1. Ba$_{5}$CuC$_{2}$O$_{2}$ (P2/m): r²SCAN (remark: the magnetic order is undecided) largest atomic moment 0.41 μB, magnetisation 0.00 T, size of the spin polarisation at Fermi level 0.00 %, lead of parallel spins over the best other order -4 meV per magnetic atom
2. Gd$_{2}$Mo$_{3}$O$_{12}$ (Pba2): r²SCAN energy of formation -2.69 eV per atom
3. Mn2Ga2O5 (P63/mmc): r²SCAN+U net moment 0.00 μB per atom
4. CdOI2 (P21/c): r²SCAN+rVV10 energy of formation -0.65 eV per atom
5. FeGe$_{4}$As (P3m1): r²SCAN net moment 0.00 μB per atom
6. HfMn (Pm$\bar{3}$m): r²SCAN shear modulus 20 GPa, Young's modulus 55 GPa
7. La$_{2}$MgPtSe$_{5}$ (Cc): r²SCAN+rVV10 density 6.49 g/cm³, energy above competing phases 52 meV/atom, cohesive energy 4.99 eV/atom
8. AgRuF4 (P21/c): LAK energy of formation -1.96 eV per atom
9. Mn$_{5}$Ge$_{3}$ (P6$_{3}$/mcm): r²SCAN density 7.30 g/cm³, energy above competing phases -32 meV/atom, cohesive energy 3.67 eV/atom, states at Fermi level 0.41 per eV per atom
10. Cs$_{4}$BaAu$_{6}$ (R$\bar{3}$c): r²SCAN volume 41.5 Å³ per atom
11. CaIr$_{2}$O$_{5}$ (Pm): r²SCAN largest atomic moment 0.54 μB, magnetisation 0.00 T, size of the spin polarisation at Fermi level 0.00 %, lead of parallel spins over the best other order -10 meV per magnetic atom
12. Y$_{6}$B (Pmma): r²SCAN (remark: the magnetic order is undecided) net moment 0.54 μB per atom
13. YMgCo4 (F-43m): r²SCAN volume 14.4 Å³ per atom
14. gamma-Nb$_{4}$N$_{3}$: r²SCAN density 8.25 g/cm³, cohesive energy 6.86 eV/atom, states at Fermi level 0.352 per eV per atom [experiment: NbN0.75 (alloy, γ, I4/mmm): density 8.32 g/cm³ (pycnometric)]
15. YMgCu$_{4}$ (F$\bar{4}$3m), (210)-oriented surface: r²SCAN surface energy 1.54 J/m²
16. In$_{2}$GeSe$_{5}$ (Pc): r²SCAN+rVV10 volume 28.3 Å³ per atom